Simulation summary

With r2SCAN molecular dynamics, we obtain for the recoil ejection of Si from the surface of bare 4H-SiC(11-20) (1.07 nm² slab at 0 K, Si launched at 14.0 eV along the outward normal from 0.23 Å below the top atom, 3 bonds to substrate C, single run) a vertical rise Δz of Si at 54.75 fs of 3.56 angstrom, a vertical rise Δz of Si at 69.74 fs of 4.01 angstrom and a vertical rise Δz of Si at 90.53 fs of 4.53 angstrom.

With r2SCAN molecular dynamics, we obtain for the recoil ejection of Si from the surface of Si(100)-(2×1), with one NH2 and one H on each dimer, and every NH2 on the same side of the row (kick along the outward normal to the Si atom, which has 4 Si-Si bonds to the surface and lies 3.49 Å below the highest atom, 1.18 nm² cell at 0 K, one trajectory after a recoil of 13.48 eV) a vertical rise Δz of Si at 56.91 fs of 3.56 angstrom, a vertical rise Δz of Si at 67.41 fs of 4.01 angstrom, a vertical rise Δz of Si at 80.35 fs of 4.52 angstrom, a vertical rise Δz of Si at 95.35 fs of 5.04 angstrom and a vertical rise Δz of Si at 109.57 fs of 5.50 angstrom.